Simulation summary

r²SCAN predicts that an O atom (bonded to 1 In and 2 Ga; 2.65 Å from the defect) at an O vacancy holding one H (charge +1; as H on metal; the missing O was bonded to 2 In and 1 Ga; nearest metals Ga at 2.0 Å, In at 2.1 Å, In at 2.7 Å, Ga at 3.0 Å and Zn at 3.3 Å) in low-density a-InGaZnO4 (ρ = 5.53 g/cm³) (remark: not checked against measurements; a learned potential made the glass; without the cell's charged background, about 0.2 eV higher per unit of positive charge; with the core hole its sign may differ) has an O 1s binding energy shift in the initial-state approximation, relative to the O mean in the pristine film of 0.68 eV and a defect-induced initial-state shift in the O 1s binding energy of the same atom of 0.34 eV.